| formula | space group | case | lab value | method | result |
|---|---|---|---|---|---|
| ScTiNi2Be18Si4 | I4/mcm | - | - | r²SCAN | E_f -0.20 eV atom⁻¹ |
| Na3LaBi2Se6 | C2/m | - | - | HSE | calculated Eg (direct) 2.78 eV |
| rhombohedral Bi2Te3 | R-3m | - | formation enthalpy = -77.4 kJ/mol (298 K) | r2SCAN+rVV10 | E_f -0.27 eV atom⁻¹ |
| NpPd2Sb | Pnma | - | - | r2SCAN+rVV10 | calculated density 11.68 g/cm^3; ΔE vs. competing phases 42 meV per atom; total density of states (TDOS) at EF 0.28 per eV per atom |
| LiGaAl2As2Se2 | P-4m2 | - | - | HSE | calculated Eg (direct) 2.38 eV |
| HfZrSe2 | Pmmn | - | - | r2SCAN+rVV10 | V/N 19.8 Å³/atom |
| Y2PtAl | Amm2 | - | - | r²SCAN | V/N 23.4 Å³/atom |
| Al3NTe3 | Imm2 | - | - | r2SCAN+rVV10 | E_f -0.74 eV atom⁻¹ |
| YPaO4 | P4/mmm | - | - | r²SCAN | magnetic moment per atom 0.00 μ_B/atom |
| Rb7Si2O7(NO3) | R3 | start: HSE06 | - | derived from G0W0@HSE06 | Eg(G0W0) − Eg(HSE06) 2.53 eV |
| Mn3RuSi4 | R3 | - | - | r²SCAN | calculated density 6.38 g/cm^3; ΔE vs. competing phases 25 meV per atom; cohesive energy Ec 4.75 eV atom⁻¹; total density of states (TDOS) at EF 0.29 per eV per atom |
| BaLa2Ga2As4 | Pc | - | - | r²SCAN | calculated density 5.65 g/cm^3; cohesive energy Ec 4.25 eV atom⁻¹ |
| MnCrO3 | P-1 | - | - | r2SCAN+U | E_f -2.17 eV atom⁻¹ |
| NiFeInO4 | R3m | - | NiFeInO4 (spinel, Fd-3m): saturation moment per atom = 0.357 μB | r2SCAN+U | magnetic moment per atom 0.00 μ_B/atom |
| Nb2FeCo | Cm | - | - | r²SCAN | magnetic moment per atom 0.28 μ_B/atom |
| RuRe2O6 | P21/c | - | - | r²SCAN | E_f -1.48 eV atom⁻¹ |